Task: estimate the PBE+D3(BJ) result for a 2D form of S5 Te1 W3 (Cm, No. 8) (2-layer slab) (remark: doubtful).
Answer: VBM depth below vacuum 4.38 eV

Task: estimate the r2SCAN result for the (11-20) surface of NaBiS2 (R-3m) (8.0 Å film).
Answer: VBM depth below vacuum 4.92 eV

Q: What does HSE06@PBE give for B1 Nb1 O4(110) (I4<sub>1</sub>/amd, No. 141) (4.4 Å slab)?
A: The VBM depth below vacuum is 9.06 eV.

Q: What does HSE06@PBE give for fergusonite YNbO<sub>4</sub>(010) (C2/c, No. 15) (10.9 Å slab)?
A: The VBM depth below vacuum is 8.31 eV.

Q: What does PBE+D3(BJ) give for a 2D form of Bi2 Te3 (R-3m, No. 166) (3-layer slab)?
A: The VBM depth below vacuum is 4.90 eV.
In experiments on Bi2 Te3 (R-3m), the ionisation energy is 5.3 eV (photoemission threshold).

Q: What does LDA give for a slab model of the (001) surface of N1 Y1 (film thickness ~12 Å)?
A: The VBM depth below vacuum is 3.48 eV.

Q: What does rev-vdW-DF2 give for a 2D form of Mo1 S5 Se1 W2 (Cm, No. 8) (1L nanosheet) (remark: doubtful)?
A: The VBM depth below vacuum is 5.95 eV.

Task: estimate the LAK result for ordered In<sub>0.2</sub>Ga<sub>0.8</sub>P(11-20) (R3m, No. 160) (7.8 Å slab).
Answer: VBM depth below vacuum 5.73 eV

Q: What does PBE give for a (0001) film of MgSnO3 (about 10 Å thick, with Ca for the outermost Mg)?
A: The VBM depth below vacuum is 3.63 eV.

Q: What does PBEsol give for the (11-20) surface of TiSiC2 (P63mc) (6.4 Å film)?
A: The VBM depth below vacuum is 4.49 eV.

Task: estimate the PBEsol result for a 2D form of Te2 W1.
Answer: VBM depth below vacuum 4.75 eV

Q: What does HSE06 give for ordered Sn<sub>0.25</sub>Ge<sub>0.75</sub>Te(010) (Cm, No. 8) (8.4 Å slab)?
A: The VBM depth below vacuum is 4.76 eV.

Task: estimate the PBE result for O4 Si1 Ti1(100) (Pmn2<sub>1</sub>, No. 31) (8.5 Å slab).
Answer: VBM depth below vacuum 6.23 eV

Task: estimate the HSE06@PBE result for the (111) surface of CaF2 (Fm-3m) (6.4 Å film).
Answer: VBM depth below vacuum 9.81 eV
Measurements on CaF2 (Fm-3m) find an ionisation energy of 11.96 eV (printed as work function, counted from valence band top).

Task: estimate the HSE06@PBE result for Sr1 Te2(001) (Pa-3, No. 205) (15.9 Å slab).
Answer: VBM depth below vacuum 5.52 eV

Task: estimate the PBE result for the (11-20) surface of MgLa2TiO6 (R-3) (8.4 Å film).
Answer: VBM depth below vacuum 5.90 eV

Q: What does PBE give for ordered In<sub>0.4</sub>Ga<sub>0.2</sub>Al<sub>0.4</sub>Sb(100) (Imm2, No. 44) (9.1 Å slab)?
A: The VBM depth below vacuum is 4.70 eV.

Task: estimate the HSE06@PBE result for Cs1 I3(001) (Pnma, No. 62) (5.2 Å slab).
Answer: VBM depth below vacuum 6.67 eV

Task: estimate the PBEsol result for a sheet of MnBi2Te4.
Answer: VBM depth below vacuum 4.65 eV

Q: What does HSE06 give for ordered Zr<sub>0.5</sub>Ti<sub>0.5</sub>O<sub>2</sub>(100) (P2<sub>1</sub>, No. 4) (9.9 Å slab)?
A: The VBM depth below vacuum is 8.25 eV.

Q: What does PBEsol give for ilmenite-type ZnTiO<sub>3</sub>(0001) (4.6 Å slab)?
A: The VBM depth below vacuum is 6.05 eV.

Q: What does PBE give for the (110) surface of half-Heusler ScNiSb (F-43m) (4.3 Å film)?
A: The VBM depth below vacuum is 3.84 eV.

Q: What does rVV10 give for a sheet of rucklidgeite (PbBi2Te4) (R-3m) (2 layers)?
A: The VBM depth below vacuum is 5.18 eV.

Q: What does PBEsol+D3 give for a sheet of Al2SeS (R3m) (1 layer) (remark: doubtful)?
A: The VBM depth below vacuum is 6.12 eV.

Q: What does LDA give for a 2D form of Ge1 Sb2 Te4 (R3m, No. 160) (1L nanosheet) (remark: doubtful)?
A: The VBM depth below vacuum is 5.38 eV.

Task: estimate the LDA result for Al1 As1 B1 Sb1(11-20) (P3m1, No. 156) (5.6 Å slab).
Answer: VBM depth below vacuum 4.37 eV

Task: estimate the HSE06 result for cubic Ag<sub>2</sub>O(111) (Pn-3m, No. 224) (8.3 Å slab).
Answer: VBM depth below vacuum 5.83 eV

Task: estimate the r2SCAN result for a (101) film of Sc2BiO4Br (about 7 Å thick (on the ordered crystal's own axes), with Se for the outermost O).
Answer: VBM depth below vacuum 6.52 eV

Q: What does HSE06 give for a sheet of SnBiSbTe4 (R3m) (1 layer) (remark: doubtful)?
A: The VBM depth below vacuum is 5.21 eV.

Task: estimate the PBE+D3 result for a sheet of LaOBiS2 (P4/nmm) (2 layers).
Answer: VBM depth below vacuum 5.27 eV

Q: What does PBE give for a 2D form of Ge1 Sb2 Se1 Te3 (remark: doubtful)?
A: The VBM depth below vacuum is 5.80 eV.

Q: What does PBEsol give for the (010) surface of thenardite (Na2SO4) (Fddd) (9.8 Å film)?
A: The VBM depth below vacuum is 6.60 eV.